DFT results

cubic perovskite barium titanate, -3% biaxial strain in the (110) plane | DFT (PBEsol) (remark: doubtful) | direction-averaged hole mass m_h (harmonic mean): 0.561 m₀
ordered ZnS0.5Se0.5 [P3m1, trigonal] | MS2 | direction-averaged hole mass m_h (harmonic mean): 0.358 m₀